Calculated properties

dissociation of adsorbed Ir(hfac)(CO)2 into adsorbed Ir(CF3C(O)CC(CF3)O)(CO)2 and adsorbed H on Ir(111) carrying 6.2 preadsorbed CH3 per nm², 1.61 nm² cell, hfac: hexafluoroacetylacetonate; r²SCAN+rVV10//rev-vdW-DF2 (remark: the same calculation in rev-vdW-DF2 missed its lab check on clean surfaces' barriers; the barrier may be too high, as the path starts above the reactants' lowest state); barrier height from the adsorbed reactant to the transition state: 1.90 eV; transition-state level on the energy profile, with the gas-phase reactant as zero: -0.54 eV; change in apparent activation energy relative to the clean surface, both measured from the gas phase: 2.02 eV
loss of one H atom from adsorbed (CH3)3CNH2 to the Ru(0001) surface, leaving CH3C(CH2)(CH3)NH2* and H*, at a CH2CHCH2 precoverage of 2.9 per nm², 1.02 nm² cell; r²SCAN+rVV10//rev-vdW-DF2 (remark: the same calculation in rev-vdW-DF2 missed its lab check on clean surfaces' barriers); barrier height from the adsorbed reactant to the transition state: 0.68 eV; change in apparent activation energy relative to the clean surface, both measured from the gas phase: 0.57 eV
loss of one O atom from adsorbed HCOOH to the Mo(110) surface, leaving CHOH* and O*, at a CO precoverage of 10.7 per nm², 1.12 nm² cell; rev-vdW-DF2 (remark: this method missed its lab check on clean surfaces' barriers); barrier height from the adsorbed reactant to the transition state: 0.78 eV; activation energy of the reverse reaction from the separately adsorbed products: 1.33 eV; change in apparent activation energy relative to the clean surface, both measured from the gas phase: 1.37 eV
CCCHCHCC* → CCHCHCC* + C* on Rh(100); RPBE//rev-vdW-DF2; barrier height from the adsorbed reactant to the transition state: 1.23 eV
reaction Ni(CH2CHCH2)(Cp)* → Ni(CH2CCH2)(Cp)* + H* on Ni-terminated δ-Ni2Si(100) (axes b < a < c) precovered with 4.8 I per nm², 1.05 nm² cell; rev-vdW-DF2 (remark: this method missed its lab check on clean surfaces' barriers; the barrier may be too high, as the path starts above the reactants' lowest state; the layer rearranges into a higher form than its reference, and a lower one may exist; a lower path may have been missed); barrier height from the adsorbed reactant to the transition state: 1.12 eV
CHCO(a) → CH(a) + CO(a), RuAl(110), Al/Ru termination; optB88-vdW//rev-vdW-DF2 (remark: the same calculation in rev-vdW-DF2 missed its lab check); barrier height from the adsorbed reactant to the transition state: 0.41 eV
SiBrI3* dissociation into SiI3* and Br* on the Si-terminated C49-TiSi2(021) surface (a < c < b); RPBE//rev-vdW-DF2 (remark: a lower path, on which other bonds change too, may exist; further bonds break past the saddle; the reactant is unbound in this method, so this means little); barrier height from the adsorbed reactant to the transition state: 0.61 eV
the reaction Mo(N(CH3)2)4* → Mo(N(CH3)2)3* + N(CH3)2* on Si-terminated tetragonal MoSi2(112) precovered with 3.6 N(CH3)2 per nm², 1.65 nm² cell; r²SCAN+rVV10//rev-vdW-DF2 (remark: the same calculation in rev-vdW-DF2 missed its lab check on clean surfaces' barriers); barrier height from the adsorbed reactant to the transition state: 1.11 eV; transition-state level on the energy profile, with the gas-phase reactant as zero: 0.30 eV
breakdown of CNH already adsorbed on Al-terminated Ni2Al3(10-11) into NH* and adsorbed C; r²SCAN+rVV10//rev-vdW-DF2 (remark: the same calculation in rev-vdW-DF2 missed its lab check); barrier height from the adsorbed reactant to the transition state: 1.13 eV
surface scission of the Co–CH3N(CH3)CH2CHN(CH3)CH3 bond, Co(CH3N(CH3)CH2CHN(CH3)CH3)* → Co* + CH3N(CH3)CH2CHN(CH3)CH3*, on CoSi2(110) with mixed Co/Si termination; optB88-vdW//rev-vdW-DF2 (remark: the same calculation in rev-vdW-DF2 missed its lab check); barrier height from the adsorbed reactant to the transition state: 0.23 eV
reaction Al(C2H5)* → Al* + C2H5* on Al/Cu-terminated θ-CuAl2(101); optB88-vdW//rev-vdW-DF2 (remark: the same calculation in rev-vdW-DF2 missed its lab check); barrier height from the adsorbed reactant to the transition state: 0.77 eV
reaction Ni(iPr-amd)2* → Ni(iPr-amd)* + iPr-amd* on Ni/Si-terminated NiSi(111) precovered with 0.6 iPr-amd per nm², 1.54 nm² cell, iPr-amd: N,N'-diisopropylacetamidinate; rev-vdW-DF2 (remark: this method missed its lab check on clean surfaces' barriers; the surface itself rearranges; the layer rearranges into a higher form than its reference, and a lower one may exist; DFT didn't follow the whole path); barrier height from the adsorbed reactant to the transition state: 1.19 eV; transition-state level on the energy profile, with the gas-phase reactant as zero: -1.32 eV